[r2SCAN+rVV10] Bi1 Sb1 Te3 [#10], point defect Nb(Bi), alloy with an ordered atomic arrangement: distance from the Nb atom to its nearest neighbour, Te (charge -1) = 2.86 Å, displacement of the Nb atom from the lattice site (charge -1) = 0.17 Å